gas-phase dissociative ionization e⁻ + BMeEt → BEt + CH3⁺ + 2 e⁻ by CCSD(T)//ωB97X-D3(BJ) (remark: not checked against measurements) → thermochemical threshold energy at 0 K 12.91 eV
amorphous Al₂O₃ bearing 7.2 OH groups per square nanometer, Cl atom (bonded to Si; one of 2 alike) of intact adsorbed SiHCl3, θ = 0.90 nm⁻² by HSE06 ΔSCF on r2SCAN+rVV10 geometries (remark: its lab check passed, but had no case like this; one small patch, and a learned potential made the glass; the surface is metastable, as it has a lower form; at best metastable, as a reacted form is lower; a bond of the surface opens) → core-level Cl 2p3/2 binding energy (from the vacuum level of the adsorbate-free surface, calibrated to one measured line) 204.84 eV
Si(111) surface covered with adsorbed chlorine, reaction H2(g) + Cl* → H* + HCl(g) (exchange with a surface group; the two bonds swap partners) at a surface Si atom, surface cell area 1.15 nm² by HSE06-D3(BJ)//r2SCAN+rVV10 with a CCSD(T) cluster correction (remark: not checked against measurements; a higher saddle may lie on the way) → activation barrier (from the adsorbed state) 2.55 eV, transition-state energy (relative to the separated reactants) 2.51 eV, reverse barrier (from the adsorbed products) 1.99 eV
the gas-phase ligand exchange SiF4 + SiH2Cl2 → SiClF3 + SiH2ClF by transition-state theory with Eckart tunneling on ωB97M-V//ωB97X-D3(BJ) (remark: not checked against measurements) → log10 of the reaction probability per collision (100 °C, high-pressure limit) -25.6, log10 of the reaction probability per collision (200 °C, high-pressure limit) -21.2, log10 of the reaction probability per collision (300 °C, high-pressure limit) -18.3, log10 of the reaction probability per collision (400 °C, high-pressure limit) -16.2